Computed values

Ga2 In1 N3 (Cc, monoclinic) by HSE06 hybrid DFT -> theoretical smallest direct gap 2.16 eV